Simulation summary

compound; space group; case; functional; remark; result
orthorhombic Ti₃Ru (010); Cmcm; 8.8 Å film; DFT (PBEsol); -; γ_surf 2.14 J m-2
tetragonal Y₄ScS₄ (101); I4/m; 9.1 Å film; hybrid DFT (HSE06); -; electron work function 2.85 eV
orthorhombic NbRh; Pmma; indium replacing rhodium (site 1 of 2), 1 in 12; rVV10; doubtful: it includes the strain energy of another functional's geometry; ΔE_sub 1.35 eV
MnTe2; Cmcm; Al substituting for Mn, 1 in 8; r²SCAN+rVV10; doubtful: it includes the strain energy of another functional's geometry; ΔE_sub 0.71 eV
orthorhombic TlF (010); Pmmn; 4.4 Å film; SevenNet-0 (machine-learned potential); -; γ_surf 0.16 J m-2
monoclinic Sc₄AsTeSe₃; Cm; -; hybrid DFT (HSE06); -; volume per atom 23.3 A^3/atom
hexagonal LiY₃; P6₃/mmc; -; hybrid DFT (HSE06); -; volume per atom 30.7 A^3/atom
monoclinic MgMnF₄ (010); C2/c; 10.8 Å film; WC; -; EA 3.00 eV
trigonal Na₂LiRhH₆; P3̄m1; cadmium replacing sodium, 1 in 6; TASK; -; "theoretical width of the largest electronic gap close to E_F 3.456 eV; theoretical E_LUMO − E_HOMO 0.000 eV"
HfPdNi; I4mm; (100) surface, 8.2 Å film; SevenNet-0 (machine-learned potential); -; γ_surf 1.78 J m-2
Ta4MoSe10; Cm; neutral Se vacancy (site 1 of 10), 45-atom cell; rVV10; doubtful: it relaxed to a cell whose proportions differ from the given one's by over 8%; N(E) within ~0.4 eV of E_F 0.504 states/eV per atom
tetragonal YNbSi; I4/mmm; -; optPBE-vdW; doubtful: it includes the strain energy of another functional's geometry; E_f -0.61 eV/atom